## lithium tin arsenide (LiSnAs) (space group P6₃mc, hexagonal)
PET-MAD-S 1.6 (machine-learned potential) results
elastic stiffness constant C11: 54.51 GPa
elastic stiffness constant C12: 82.07 GPa
elastic stiffness constant C13: 1.28 GPa
elastic stiffness constant C33: 66.10 GPa
elastic stiffness constant C44: 2.29 GPa

## TiAgZnAl (space group Pmmm)
BLYP results
calculated VBM–CBM gap: 0.00 eV

## TiZr (space group P21/m), on the lattice of TiTa
r²SCAN results
remark: doubtful: a control may not isolate what it is meant to, or may not be quite as described
DOS near EF (about ±0.2 eV): 1.150 states/eV per atom
directionally averaged bare plasma frequency: 4.130 eV
orientationally averaged ρλ figure of merit: 9.939 10⁻¹⁶ Ω m²

## Ti4CuInC2 (space group P-6m2)
GGA-PBEsol results
calculated VBM–CBM gap: 0.00 eV